Simulation summary

crystal; functional; result
P-6m2 NbN(10-10) on P63/mmc Re(10-10); r²SCAN+rVV10; "separation work 3.65 J m⁻²; d_min (film–substrate) 1.97 Å; work function of NbN minus that of Re 0.76 eV"
film of monoclinic HfZrO₄(001) [ferroelectric hafnia (100)] on cubic SrSe(100); r²SCAN+rVV10; "separation work 0.79 J m⁻²; d_min (film–substrate) 2.43 Å; interfacial dipole 1.09 eV"
film of orthorhombic Ag₂O₃(110) on orthorhombic CaBr₂(100); r²SCAN+rVV10; "separation work 1.30 J m⁻²; d_min (film–substrate) 1.89 Å; interfacial dipole -0.52 eV"
film of tetragonal RuIn₃(101) on cubic CdS(110); r²SCAN+rVV10; "separation work 1.32 J m⁻²; d_min (film–substrate) 2.51 Å; interfacial dipole -0.29 eV"